Calculated properties

Q: What does hybrid DFT (HSE06) give for BaBi2Al2O7 (R32) (-0.75% biaxial strain in the (0001) plane)?
A: The volume is 17.6 Å³ per atom.

Task: estimate the PET-OMat-S (machine-learned potential) result for MoNi2Zn (P4/mmm).
Answer: lowest optical phonon at the zone centre (negative if imaginary) 138.7 cm⁻¹